DFT results

[r2SCAN+D3(BJ)] AlSeAt in C2/m, monoclinic, neutral Al_Se, pure-element reservoirs, 36-atom supercell (remark: doubtful: it includes the strain energy of another functional's geometry): defect formation energy = 4.48 eV
[PET-OMAD-S (machine-learned potential)] Na3AuIn2 in Fd-3m, neutral In interstitial, 24-atom cell, from the pure elements: defect formation energy = 0.69 eV